Computed values

ZrIr$_2$/β-Ga$_2$O$_3$($\bar{2}$01) Schottky contact
functional: r²SCAN
interface energy: 0.20 J/m²

NbRh/c-BN(001) Schottky contact
functional: r²SCAN
interface energy: 3.75 J/m²

HfGe$_2$/GaSb(001) Schottky contact
functional: r²SCAN
interface energy: 0.68 J/m²

Ni$_2$In$_3$/InAlAs$_2$(001) Schottky contact
functional: r²SCAN
interface energy: 0.92 J/m²

Mo3S4 on SiGe(110)
functional: r²SCAN
interface energy: 0.66 J/m²

Gd/CdZnTe$_2$(001) Schottky contact
functional: r²SCAN
interface energy: -2.04 J/m²

V$_3$Ge/Si(001) Schottky contact
functional: r²SCAN
interface energy: 0.97 J/m²

Ag$_3$In/6H-SiC(0001) Schottky contact
functional: r²SCAN
interface energy: 1.79 J/m²

TiIr$_3$/GaN(10$\bar{1}$0) Schottky contact
functional: r²SCAN
interface energy: 2.11 J/m²

Sc3RuC4 on 6H-SiC(000-1)
functional: r²SCAN
interface energy: 1.49 J/m²

ZrCr2 on AlGaN2(000-1)
functional: r²SCAN
interface energy: -0.14 J/m²

Er/AlGaSb$_2$(110) Schottky contact
functional: r²SCAN
interface energy: -1.83 J/m²

ScAu/SiGe(110) Schottky contact
functional: r²SCAN
interface energy: 0.15 J/m²

MoP/GaN(000$\bar{1}$) Schottky contact
functional: r²SCAN
interface energy: 1.21 J/m²

NiSi$_2$/Si(001) Schottky contact, with C segregation
functional: r²SCAN
interface energy: 0.93 J/m²

RhTe/SiGe(001) Schottky contact
functional: r²SCAN
interface energy: 0.20 J/m²